At the DFT-r2SCAN level, Bi7O4(PO4)4 (P-1, No. 2) shows an avg. Bader charge (Bi) of 1.98 e, an avg. Bader charge (P) of 3.86 e and an avg. Bader charge (O) of -1.46 e.
At the r2SCAN+rVV10 level, C6H3Br3N2 (Pca21, No. 29) shows an avg. Bader charge (H) of 0.12 e.
According to r2SCAN+rVV10, K4CaCe3S8 (R-3m, No. 166) has an avg. Bader charge (K) of 0.81 e, an avg. Bader charge (Ca) of 1.52 e, an avg. Bader charge (Ce) of 1.94 e and an avg. Bader charge (S) of -1.32 e.
According to DFT-r2SCAN, HfMoAl (Imma, No. 74) has an avg. Bader charge (Mo) of -2.00 e and an avg. Bader charge (Al) of 0.76 e.